DFT results

Q: What does DD-PBE0 on HSE06 geometries give for the La–H complex (La_Hf–H_i) in monoclinic HfO2 (P21/c, monoclinic) (charge -1, spin 1/2, about C1 symmetry, nucleus: Hf with 7 O at 2.05 to 2.26 Å, 3.46 Å from the atom with the most spin) (remark: hardly checked against measurements for such a metal; this charge is never the stable one; the orbital term is left out, and may be large; the isotropic part lacks core polarization)?
A: The isotropic ¹⁷⁷Hf hyperfine coupling a is 12.4 MHz and the axial ¹⁷⁷Hf hyperfine coupling b (A∥ = a + 2b) is -0.44 MHz.